Calculated properties

Crystal	Space group	Case	Method	Remark	Result
aqueous cleavage of the Sn-O bond of Sn(OH)3-OSn(OH)2CH3 (a cluster model of a tin-oxo resist) by H2O2 (keeping its O-O bond)	-	3 further explicit waters, etchant at 1 mol/L, a path on which the metal first binds the new group	LC-ωPBE-D3(BJ)/SMD//B3LYP-D4	this method missed its lab check; includes the metal's uptake of water; the metal may hold too few waters; forms with a further bridge, which can be much lower, were left out	free energy of the pre-reaction complex with respect to the isolated reactants at 25 °C -34.8 kJ mol⁻¹; Gibbs free energy of the first transition state (Sn-O bond formation) relative to the separated reactants at 25 °C -1.6 kJ mol⁻¹; ΔG for forming the first intermediate, with the bond unbroken and a new non-water ligand on the metal, from the separate reactants at 25 °C -31.7 kJ mol⁻¹; ΔG‡ of TS2 (2 H transfers) measured from the separated reactants at 25 °C -20.6 kJ mol⁻¹; relative free energy of the bond-intact second intermediate bearing a new non-aqua ligand on the metal (25 °C, sum of isolated reactants set to zero) -26.9 kJ mol⁻¹; ΔG_PC relative to isolated reactants (T = 25 °C) 16.8 kJ mol⁻¹
pristine (001) facet of monoclinic-phase WO₃	-	ordered monolayer of the phosphonic acid C12H27O3P (R-PO(OH)2 → RPO3H* + H*, R = dodecyl, H* on a surface anion), 3.69 molecules per nm², 2 per cell	BEEF-vdW on rev-vdW-DF2 geometries	this kind of calculation missed its lab check; such changes were mostly too negative; protons moved, so the layer isn't quite the equation's product	surface-dipole contribution to the work function change on coating (vacuum-level step, no band bending) -2.03 eV
the gas-phase dissociation BH2(tBu)⁺ (rearranged) → BH2 + tBu⁺	-	-	ωB97M-V//ωB97X-D3(BJ)	not checked against measurements	ΔE_diss(0 K) 1.63 eV
diamond cubic Si	Fd-3m, cubic	substitutional B dopant next to Co at an interstitial site (B_Si–Coᵢ), charge 0, spin 1, about C3v symmetry, nucleus: Si with 1 B at 2.09 Å and 3 Si at 2.39 Å, 4.26 Å from the atom with the most spin	DD-PBE0 on HSE06 geometries	the isotropic part lacks core polarization	²⁹Si isotropic hf coupling (A_xx + A_yy + A_zz)/3 3.95 MHz; ²⁹Si anisotropic hyperfine parameter b (with A∥ = a + 2b) -0.22 MHz